DFT results

| compound | space group | case | functional | remark | result |
|---|---|---|---|---|---|
| PtNiGe2 | Pmn21 | (100) surface, 5.4 Å film | PBEsol | - | density of states within about 0.2 eV of the Fermi level 0.540 states/eV per atom |
| tetragonal diplatinum silicide | - | (100) surface, 9.8 Å thick film | PBE | doubtful | density of states within about 0.2 eV of the Fermi level 0.416 states/eV per atom |
| indium | I4/mmm | (001) surface, 6.7 Å thick film | r²SCAN+D3(BJ) | doubtful | density of states within about 0.2 eV of the Fermi level 0.409 states/eV per atom |
| MoP | P63/mmc | - | revPBE | - | density of states within about 0.2 eV of the Fermi level 0.427 states/eV per atom; mean Fermi velocity 6.010 10⁵ m/s |
| palladium ditelluride | P-3m1 | (10-10) surface, 10.6 Å thick film | rev-vdW-DF2 | doubtful | density of states within about 0.2 eV of the Fermi level 0.328 states/eV per atom |
| rutile ruthenium dioxide | - | (100) surface, 11.2 Å thick film | WC | - | density of states within about 0.2 eV of the Fermi level 0.581 states/eV per atom |
| TiCrCN | P4/mmm | - | LDA | not the ground state | density of states within about 0.2 eV of the Fermi level 0.786 states/eV per atom; mean Fermi velocity 3.045 10⁵ m/s; spin polarisation near the Fermi level 44.60 %; largest spin moment on one atom 1.292 μB |
| GaSb | I-4m2 | - | r2SCAN | - | density of states within about 0.2 eV of the Fermi level 0.354 states/eV per atom; mean Fermi velocity 12.83 10⁵ m/s |